DFT results

compound  case  theory  remark  longitudinal bulk acoustic wave velocity along the c axis, open circuit [km/s]
wurtzite GaN with Dy on 16.7% of the cation sites  stress-free, one quasi-random Ga40Dy8N48 cell  r2SCAN+rVV10  not checked against measurements  6.72
wurtzite-type GaN with scandium substituted on 41.7% of the cation sites  fully relaxed, single Ga$_{28}$Sc$_{20}$N$_{48}$ SQS  r²SCAN  not checked against measurements  6.93